* CuPd (#221), (111) facet, relaxed 1×1 slab, t = 15.5 Å, layer spacing d = 0.86 Å at the cut, as-cleaved Cu/Pd surfaces, Pd at 1.52 Å inward of the outermost atom on the Pd surface: r2SCAN z − z_bulk (z along the outward surface normal) 0.08 angstrom, in-plane displacement from the bulk position 0.00 angstrom, partial charge from Bader analysis -0.21 e, nearest Pd–Cu separation 2.543 angstrom
* Bi2Te3 (R-3m), (0001) surface, tetradymite structure, 21.0 Å slab, relaxed in the 1×1 cell, cut between atomic planes 2.97 Å apart, with Te outermost on both sides, for the Bi atom 1.71 Å below the outermost atom: r2SCAN+rVV10 z − z_bulk (z along the outward surface normal) 0.01 angstrom, in-plane displacement from the bulk position 0.00 angstrom, partial charge from Bader analysis 0.78 e, nearest Bi–Te separation 3.06 angstrom
* TiN (#225), A step (close-packed, with a square microfacet) on the Ti-ended (111) surface, single-height step on vicinal (113) with 4.3 Å wide terraces, no reconstruction, PBEsol lowest-energy edge at midpoint chemical potentials, minimum coordination number 3 at N, 1.3 extra N atoms per repeat unit with respect to the bulk and terraces, at the N site with coordination number 5 within 2.53 Å: PBEsol displacement Δz from the ideal bulk site along the outward normal of the vicinal surface -0.03 angstrom, average change from bulk in the lengths of bonds to neighboring atoms -0.4 %
* SiC (#216), (100) facet, 19.6 Å slab cleaved between layers 1.09 Å apart to expose Si and C on opposite faces, positions optimized in the 1×1 cell, uppermost silicon atom of the silicon face: r2SCAN (remark: may depend on the slab's thickness) z − z_bulk (z along the outward surface normal) 0.01 angstrom, in-plane displacement from the bulk position 0.00 angstrom, partial charge from Bader analysis 1.33 e, nearest Si–C separation 1.9 angstrom
* PtCoO2 (#166), (0001) facet, delafossite structure, 17.8 Å slab, relaxed in the 1×1 cell, cut between atomic planes 2.00 Å apart, with O outermost on one side and Pt on the other, on the side cut with O outermost, for the Co atom 0.88 Å below the outermost atom: r2SCAN (remark: r2SCAN probably overstates the clean faces' magnetism) z − z_bulk (z along the outward surface normal) 0.04 angstrom, in-plane displacement from the bulk position 0.01 angstrom, partial charge from Bader analysis 1.52 e, nearest Co–O separation 1.853 angstrom, atomic moment μ_at 0.24 μ_B
* Ir (Fm-3m), kink in the B step (close-packed, with a triangular microfacet) on the (111) surface, unreconstructed, from the vicinal (17 19 9) surface with kinks 12.2 Å apart and terraces 7.8 Å wide, mean over the Ir atoms with 11 neighbours within 3.25 Å: PBEsol displacement Δz from the ideal bulk site along the outward normal of the vicinal surface 0.06 angstrom, average change from bulk in the lengths of bonds to neighboring atoms 0.0 %, centroid of the occupied d-projected DOS with respect to E_F -3.58 eV
* Pd2Al3 (P-3m1), (11-20) surface, D513 structure, 16.9 Å slab, relaxed in the 1×1 cell, cut between atomic planes 2.11 Å apart, with Pd and Al outermost on both sides, for the Al atom 2.11 Å below the outermost atom: r2SCAN z − z_bulk (z along the outward surface normal) 0.01 angstrom, in-plane displacement from the bulk position 0.00 angstrom, partial charge from Bader analysis 1.84 e, nearest Al–Pd separation 2.501 angstrom
* Co (P63/mmc), step along [-12-10] (that of faces tilted towards (0001)) on the (10-11) surface, unreconstructed, terrace ending in a close pair of planes, one layer high, from the vicinal (10-12) surface with terraces 5.5 Å wide, second lowest-energy edge termination in PBEsol, whose least coordinated atom is Co with 7 neighbours, for the Co atom with 9 neighbours within 2.92 Å: PBEsol displacement Δz from the ideal bulk site along the outward normal of the vicinal surface -0.03 angstrom, average change from bulk in the lengths of bonds to neighboring atoms -0.9 %, centroid of the occupied d-projected DOS with respect to E_F -2.08 eV, atomic moment μ_at 1.71 μ_B
* GeO2 (P42/mnm), (100) surface, rutile-type structure, 17.7 Å slab, relaxed in the 1×1 cell, cut between atomic planes 0.50 Å apart, with O outermost on both sides, for the O atom 2.36 Å below the outermost atom: r2SCAN z − z_bulk (z along the outward surface normal) -0.04 angstrom, in-plane displacement from the bulk position 0.06 angstrom, partial charge from Bader analysis -1.30 e, nearest O–Ge separation 1.839 angstrom
* CuBe (#221), (211) facet, 16.4 Å slab model cleaved across an interlayer gap of 1.09 Å, relaxed with (1×1) periodicity, each face ending in Cu and Be, Cu atom 2.07 Å deeper than the atom nearest the vacuum: r2SCAN z − z_bulk (z along the outward surface normal) -0.05 angstrom, in-plane displacement from the bulk position 0.07 angstrom, partial charge from Bader analysis -1.44 e, nearest Cu–Be separation 2.182 angstrom
* BaZrO3 (#221), (100) facet, cubic perovskite structure, 16.8 Å slab, relaxed in the 1×1 cell, cut between atomic planes 2.10 Å apart, with Zr and O outermost on one side and Ba and O on the other, on the side cut with Ba and O outermost, for the outermost O atom: r2SCAN (remark: may depend on the slab's thickness) z − z_bulk (z along the outward surface normal) -0.02 angstrom, in-plane displacement from the bulk position 0.00 angstrom, partial charge from Bader analysis -1.43 e, nearest O–Zr separation 2.04 angstrom
* IrAl (#221), (111) facet, slab thickness 15.5 Å, surface cell 1×1, ions relaxed, plane spacing d = 0.86 Å at the cut, as-cut terminations Al and Ir, Ir side, Al atom at depth 0.57 Å (outermost atom at 0): r2SCAN (remark: r2SCAN probably overstates the clean faces' magnetism) z − z_bulk (z along the outward surface normal) 0.07 angstrom, in-plane displacement from the bulk position 0.00 angstrom, partial charge from Bader analysis 1.99 e, nearest Al–Ir separation 2.508 angstrom
* Ni3Si (#221), (100) facet, L12 structure, 17.3 Å slab, relaxed in the 1×1 cell, cut between atomic planes 1.73 Å apart, with Ni and Si outermost on one side and Ni on the other, on the side cut with Ni and Si outermost, for the outermost Ni atom: r2SCAN (remark: r2SCAN probably overstates the clean faces' magnetism) z − z_bulk (z along the outward surface normal) 0.08 angstrom, in-plane displacement from the bulk position 0.00 angstrom, partial charge from Bader analysis -0.03 e, nearest Ni–Si separation 2.457 angstrom, atomic moment μ_at 0.00 μ_B
* AlN (#186), (0001) facet, wurtzite, 19.9 Å thick slab, relaxed (1×1), cut between atomic planes separated by 1.90 Å, Al-terminated on one face and N-terminated on the other, outermost Al of the Al-terminated face: r2SCAN (remark: may depend on the slab's thickness) z − z_bulk (z along the outward surface normal) -0.01 angstrom, in-plane displacement from the bulk position 0.00 angstrom, partial charge from Bader analysis 1.99 e, nearest Al–N separation 1.885 angstrom, atomic moment μ_at 0.07 μ_B
* CuAu (#123), (100) facet, L1₀, 16.1 Å slab relaxed in a 1×1 surface cell, cleaved between planes 2.01 Å apart, mixed Cu/Au termination on both faces, Cu atom 1.99 Å below the outermost atom: r2SCAN z − z_bulk (z along the outward surface normal) 0.02 angstrom, in-plane displacement from the bulk position 0.00 angstrom, partial charge from Bader analysis 0.37 e, nearest Cu–Au separation 2.677 angstrom
* CoSi2, open step along [11-2] on the (111) surface, structure fluorite, unreconstructed, terrace termination whole Si-Co-Si layer, step height one layer, vicinal plane (597), terrace width 13.2 Å, edge termination second in energy ranking in PBEsol at midway chemical potentials, minimum-coordination atom Si (5 neighbours), stoichiometric, Co site with 6 neighbours inside 2.76 Å: PBEsol displacement Δz from the ideal bulk site along the outward normal of the vicinal surface -0.02 angstrom, average change from bulk in the lengths of bonds to neighboring atoms -0.4 %, centroid of the occupied d-projected DOS with respect to E_F -1.96 eV